| crystal | space group | case | method | remark | result |
|---|---|---|---|---|---|
| (0 1 0)-oriented KZrSe₂F surface | No. 11 | 3.8 Å thick film | r2SCAN meta-GGA | - | ionization potential (IP) 6.1 eV |
| ordered Si₀.₃₇₅Ge₀.₆₂₅O₂ | No. 1 | - | r2SCAN meta-GGA | - | SiO₂–GeO₂ mixing energy (C2/c endmembers as reference) 10.60 meV atom⁻¹ |
| CsRbNaAs | No. 186 | - | MACE-MPA-0 (machine-learned potential) | - | transverse elastic wave velocity in the polycrystal 1.276 km s⁻¹; θD from elastic constants 122.9 K |
| MnFeAl₄ | No. 123 | - | r2SCAN meta-GGA | - | D(E) averaged from about 0.2 eV below to about 0.2 eV above EF 0.291 states/eV per atom; spin polarization near the Fermi level -32.52 %; maximum site-projected spin moment 2.590 μB |
| KAlSiO₄ | No. 82 | lead-for-aluminum substitution, substitution level 1/4 | mBJ | - | total magnetic moment per cell 1 μB; maximum site-projected spin moment 0.185 μB |
| GaAl₆N₃P₄ | No. 160 | neutral aluminum vacancy (site 5 of 6), supercell size: 42 atoms | DFT (PBEsol) | doubtful | total magnetic moment per cell 0.390 μB; maximum site-projected spin moment 0.034 μB |
| Hf₄TiC₂N₃ | No. 71 | chlorine-for-carbon substitution, substitution level 1/6 | r2SCAN+SOC | doubtful: it includes the strain energy of another functional's geometry | substitution energy 2.9 eV |
| stannite Cu₂CdSnS₄ | No. 121 | molybdenum-for-tin substitution, substitution level 1/5 | mBJ | - | total magnetic moment per cell 2 μB; maximum site-projected spin moment 1.524 μB |